Computed values

Within r²SCAN, the (013) surface of Gd2Fe3Ni7 (space group C2/m) is found to have a WF of 3.81 eV.
Experimentally, ZrSi2 (Cmcm) has a work function of 3.95 eV. The (131) surface plane of ZrSi₂ (zirconium disilicide) (space group Cmcm, no. 63) was studied in r²SCAN, where its WF equals 4.26 eV.
Within r²SCAN, a (101̄4)-oriented V₄C₃ surface (space group R3̄m, no. 166) is found to have a WF of 3.55 eV.
Within r²SCAN, the (10-10) surface of Mo2Ga2C (space group P63/mmc) is found to have a WF of 4.28 eV.
Within r²SCAN, a (211)-oriented TaMo₃ surface (space group Fm3̄m, no. 225) is found to have a WF of 3.98 eV.
a (112)-oriented MnNiAs surface (space group Pnma, no. 62) was studied in r²SCAN, where its WF equals 4.44 eV.
Within r²SCAN, a (101̄)-oriented La₂ThSc₃Bi₄Sb₂ surface (space group C2/m, no. 12) is found to have a WF of 3.67 eV.
Within r²SCAN, the (10-10) surface of LiCo2Ga3 (space group P-3m1) is found to have a WF of 3.44 eV.